DFT results

GLLB-SC run on TiO2 (space group P6_222), (10-10) in-plane biaxial strain of +1% finished: mean electron mass = 1.43 electron masses [lab value: unstrained TiO2 (anatase, I41/amd): electron mass 1 m_e (smallest effective mass, slightly oxygen-deficient)]
SCAN run on SnSi2C3 (space group I-4m2), (001) in-plane biaxial strain of -2.4% finished: mean electron mass = 0.30 electron masses
r2SCAN+rVV10 run on ordered GeS1.5Se0.5, two-dimensional crystal (remark: doubtful) finished: mean electron mass = 0.28 electron masses
PBE+D3(BJ) run on SnCdO2 (space group P4mm) finished: mean electron mass = 0.37 electron masses
r²SCAN run on Zr2PbCaO6 (space group Pmm2) (remark: doubtful) finished: mean electron mass = 0.86 electron masses
PBE run on GaAl2In2N5 (space group C2) finished: mean electron mass = 0.16 electron masses
LDA run on Hf2PbSnO6 (space group Amm2), (010) in-plane biaxial strain of +1% finished: mean electron mass = 0.34 electron masses
r2SCAN+D3(BJ) run on ZrCl4 (space group P2/c) (remark: doubtful) finished: mean electron mass = 3.11 electron masses